According to r2SCAN+D3(BJ)-ATM+SOC, ordered Cs1.5Rb1.5Au2I [C2/m] has a mixing enthalpy with respect to Immm Cs3Au2I and Immm Rb3Au2I of 3.115 meV atom⁻¹.